Simulation summary

crystal	space group	system	functional	result
tetragonal AsCa4I5	I4/mmm	-	DFT-LDA	calculated min. direct gap 1.869 eV
tetragonal HfO4Zr	P-4m2	-	r²SCAN	volume per atom 11.2 Å³ per atom
monoclinic scandium orthoaluminate (ScAlO3)	C2/m	biaxially strained by -0.75% in the (001) plane	GGA-PBEsol	calculated min. direct gap 3.949 eV
rhombohedral In2PSb	R3m	-	SevenNet-l3i5 (machine-learned potential)	volume per atom 31.6 Å³ per atom